Calculated properties

LDA predicts that Rb2NaRhI2Br4 (No. 12) (remark: doubtful: the cell and its end members may not have kept one structure) has an excess enthalpy over a mechanical mixture of P-3m1 Rb2NaRhBr6 and P-3m1 Rb2NaRhI6 of -6.583 meV/atom.